Within phonons alone in PBEsol, at 300 K, cubic CaZn in Pm-3m is found to have an electron λ_mfp(300 K) of 7.4 nm.